Simulation summary

r²SCAN gives the N_{i}-N_{i} associate in 4H-silicon carbide (4H polytype, charge -2, Cs symmetry, local vibrational mode: the 6th highest of 6 found about its light atoms, in a phonon gap) (remark: further local modes may be missing) a modal KE fraction on the other defect N of 0.13, a fractional contribution to the mode kinetic energy from a Si neighbour 1.74 Å away from the N of the defect of 0.11, a largest single-atom fractional contribution to the kinetic energy of the mode among 4 nearby carbon atoms of 0.10, a fractional contribution of a nearby carbon atom to the kinetic energy of the mode (2nd highest of 4 such contributions) of 0.09, a modal KE fraction (nearby C, 3rd highest value of 4) of 0.09 and a mode kinetic energy fraction on one of the two defect N atoms of 0.07. r²SCAN predicts that P on Si's site next to a vacancy of Si in α-quartz SiO2 (P3221) (charge -3, C1 symmetry, local vibrational mode: the highest of 2 found about its light atoms, mainly a stretch of O-P) (remark: further local modes may be missing) has a modal KE fraction (O neighbour, 1.45 Å from defect P) of 0.54, a mode kinetic energy fraction on the defect P of 0.40 and an angle between the c axis and the displacement of the defect P atom of 34 °. r²SCAN gives the H_{i}-Ca_{Ga} associate in wurtzite gallium nitride (charge 0, Cs symmetry, local vibrational mode: the 4th highest of 4, mostly of atoms other than the defect's H, in a phonon gap) a modal KE fraction (N neighbour, 1.02 Å from defect H) of 0.66, a fractional contribution to the mode kinetic energy from a Ca atom in the neighbourhood of the defect of 0.11, a mode kinetic energy fraction on the defect H of 0.04 and a fractional contribution to the mode kinetic energy from a N atom in the neighbourhood of the defect of 0.02. r²SCAN gives the H_{i}-Nb_{Zr} associate in baddeleyite (zirconia) (charge 0, C1 symmetry, local vibrational mode: the 3rd highest of 3) a mode kinetic energy fraction on the defect H of 0.91. r²SCAN predicts that the O_{i}-Ge_{Si} associate in silicon-I (charge 0, C1 but nearly Cs symmetry, local vibrational mode: the highest of 2, an asymmetric Si-O-Si stretch) has a mode kinetic energy fraction on the defect O of 0.80, a higher of the kinetic energy distribution (KED) fractions for the 2 silicon atoms 1.61 Å from the defect's oxygen of 0.10, a lower of the kinetic energy distribution (KED) fractions for the 2 silicon atoms 1.61 Å from the defect's oxygen of 0.10 and a vibration angle of the defect's O atom from a ⟨111⟩ direction of 1 °. r²SCAN gives the N_{i}-Sn_{Hf} associate in monoclinic hafnium oxide (charge +2, C1 symmetry, local vibrational mode: the highest of 2) a mode kinetic energy fraction on the defect N of 0.63, a modal KE fraction (O neighbour, 1.35 Å from defect N) of 0.26 and a modal KE fraction (O neighbour, 1.38 Å from defect N) of 0.10. r²SCAN predicts that H_{i} in zinc-blende SiGe (an ordered alloy, charge +1, C3v symmetry, local vibrational mode: the highest of 3, an asymmetric Si-H-Ge stretch) has a mode kinetic energy fraction on the defect H of 0.99 and a vibration angle of the defect's H atom from a ⟨111⟩ direction of 0 °. r²SCAN predicts that O on As's site in CuAu-I ordered InGaAs2 (P-4m2) (In and Ga in alternate (001) planes (the real alloy is mostly random), charge +1, Cs symmetry, local vibrational mode: the 2nd highest of 2) has a mode kinetic energy fraction on the defect O of 0.94 and an angle between the c axis and the displacement of the defect O atom of 90 °. r²SCAN gives the Si_{In}-N_{O} associate in bixbyite indium oxide (charge 0, C1 symmetry, local vibrational mode: the 4th highest of 7 found about its light atoms) (remark: the structure may be metastable in r2SCAN) a normalised kinetic energy distribution (KED) weight of the O atom contributing more to the mode out of 2 nearby of 0.28, a mode kinetic energy fraction on the defect Si of 0.21, a modal KE fraction (nearby O, lower value of 2) of 0.13, a fractional contribution to the mode's kinetic energy from the larger contributor of 2 oxygen atoms 1.72 Å from the defect's silicon of 0.12, a kinetic energy distribution (KED) fraction for the more weakly contributing of 2 O atoms located 1.72 Å from the defect Si of 0.09 and a vibration angle of the defect's Si atom from a ⟨110⟩ direction of 2 °. r²SCAN predicts that Si on Hf's site next to a vacancy of O in HfSiO4 (I41/amd) (charge +2, Cs symmetry, local vibrational mode: the highest of 5, mostly of atoms other than the defect's Si, in a phonon gap) has a fractional contribution to the mode kinetic energy from an O atom in the neighbourhood of the defect of 0.03, a modal KE fraction (nearby Si, lower value of 2) of 0.03 and a kinetic energy distribution (KED) fraction for the more weakly contributing of 2 O atoms located 1.89 Å from the defect Si of 0.03. r²SCAN predicts that the C_{Si}-B_{Si} associate in β-silicon nitride (No. 176) (charge +1, Cs symmetry, local vibrational mode: the 4th highest of 4 found about its light atoms, mostly of atoms other than the defect's C and B, in a phonon gap) (remark: further local modes may be missing) has a fractional contribution to the mode's kinetic energy from the larger contributor of 2 nitrogen atoms 1.59 Å from the defect's boron of 0.45, a kinetic energy distribution (KED) fraction for the more weakly contributing of 2 N atoms located 1.59 Å from the defect B of 0.11, a fractional contribution to the mode kinetic energy from a Si atom in the neighbourhood of the defect of 0.11, a mode kinetic energy fraction on the defect B of 0.09 and a modal KE fraction (N neighbour, 1.58 Å from defect B) of 0.07. r²SCAN predicts that N on P's site next to O on P's site in zinc-blende InP (F-43m) (charge 0, Cs symmetry, local vibrational mode: the 2nd highest of 6) has a mode kinetic energy fraction on the defect N of 0.94 and a vibration angle of the defect's N atom from a ⟨110⟩ direction of 2 °. r²SCAN predicts that S on O's site next to interstitial H in wurtzite ZnO (P63mc) (charge +1, Cs symmetry, local vibrational mode: the 2nd highest of 4 found about its light atoms, a bend or wag of H across its bond to O) (remark: further local modes may be missing) has a mode kinetic energy fraction on the defect H of 0.96, a modal KE fraction (O neighbour, 0.98 Å from defect H) of 0.03 and an angle between the c axis and the displacement of the defect H atom of 74 °. r²SCAN gives N on O's site next to a vacancy of Ga in β-Ga2O3 (C2/m) (charge +3, at a 4-fold site of Ga and a 3-fold site of O, C1 but nearly Cs symmetry, local vibrational mode: the highest of 3) (remark: the defect's name may not fit its relaxed structure) a mode kinetic energy fraction on the defect N of 0.74, a fractional contribution to the mode's kinetic energy from the largest contributor of 3 oxygen atoms 1.34 Å from the defect's nitrogen of 0.12, a fractional contribution to the mode's kinetic energy from the 2nd largest contributor of 3 oxygen atoms 1.34 Å from the defect's nitrogen of 0.09 and a mode kinetic energy fraction on O at 1.34 Å from the defect N atom (3rd highest value among 3 such neighbors) of 0.02. r²SCAN predicts that the N_{O}-F_{O} associate in cubic yttrium oxide (charge 0, C1 symmetry, local vibrational mode: the only one) (remark: may lie within the host's longitudinal optical band) has a mode kinetic energy fraction on the defect N of 0.67, a fractional contribution to the mode kinetic energy from an Y neighbour 2.20 Å away from the N of the defect of 0.02 and a vibration angle of the defect's N atom from a ⟨111⟩ direction of 9 °. r²SCAN gives the H_{i}-Na_{Zn} associate in zinc-blende ZnS (charge 0, C3v symmetry, local vibrational mode: the 3rd highest of 8, 2-fold degenerate) a mode kinetic energy fraction on the defect Na of 0.24, a fractional contribution to the mode's kinetic energy from the largest contributor of 3 sulfur atoms 2.53 Å from the defect's sodium of 0.20, a fractional contribution to the mode's kinetic energy from the 2nd largest contributor of 3 sulfur atoms 2.53 Å from the defect's sodium of 0.20 and a mode kinetic energy fraction on S at 2.53 Å from the defect Na atom (3rd highest value among 3 such neighbors) of 0.20.